Calculated properties

Within ωB97X-D3(BJ), gaseous MgCpPh⁺ (doublet, cation of: (cyclopentadienyl)(phenyl)magnesium) is found to have a net atomic charge of magnesium in the Hirshfeld scheme of 0.54 e, a Hirshfeld partial charge on the cyclopentadienyl (Cp) ligand of -0.10 e, a summed Hirshfeld atomic charges of the phenyl ligand of 0.56 e, a Hirshfeld spin density on Mg of 0.01, a cyclopentadienyl ligand spin population from Hirshfeld analysis of 0.00 and a Hirshfeld spin population on the phenyl ligand of 0.99.